DFT results

1. aqueous conversion of [Y(C4H4O6)(H2O)5]⁺ (dodecahedral, singlet, ligand bound by 1 alcohol OH and 2 carboxyl O, protonated at alcohol O and coordinated alcohol O) to [Y(C4H4O6)(H2O)6]⁺ (dodecahedral, singlet, ligand bound by 1 alcohol OH and 1 carboxyl O, protonated at alcohol O and coordinated alcohol O), balanced by liquid water; ligand, in any protonation state: L-tartrate: LC-ωPBE-D3(BJ)/SMD//B3LYP-D4 with no outer waters (remark: not checked against measurements) standard Gibbs energy change at 25 °C 30.8 kJ/mol
2. aqueous conversion of [Mn(OH)4(H2O)2]⁻ (octahedral, quintet) to [Mn(OH)4]⁻ (square planar, quintet), reaction balanced with liquid water: r²SCAN-D4/SMD//B3LYP-D4 with no outer waters (remark: not checked against measurements; a structure keeps a stray imaginary mode) standard Gibbs energy change at 25 °C -4.8 kJ/mol
3. aqueous conversion of [Ru(C6H15NO3)(H2O)3]³⁺ (octahedral, doublet, ligand bound by 2 alcohol OH and 1 amine N, protonated at alcohol O and coordinated alcohol O ×2) to [Ru(C6H16NO3)(OH)(H2O)4]³⁺ (octahedral, doublet, ligand bound by 1 alcohol OH, protonated at alcohol O ×2, amine N and coordinated alcohol O), balanced by liquid water; ligand, in any protonation state: triethanolamine: LC-ωPBE-D3(BJ)/SMD//B3LYP-D4 with no outer waters (remark: not checked against measurements) standard Gibbs energy change at 25 °C 42.2 kJ/mol
4. aqueous conversion of [TiO(C4H2O4)(H2O)3] (distorted octahedral, singlet, ligand bound by 2 carboxyl O) to [TiO(C4H3O4)(OH)(H2O)3] (octahedral, singlet, ligand bound by 1 carboxyl O, protonated at carboxyl O), balanced by liquid water; ligand, in any protonation state: maleate: ωB97M-V/SMD//B3LYP-D4 with no outer waters (remark: not checked against measurements) standard Gibbs energy change at 25 °C 14.2 kJ/mol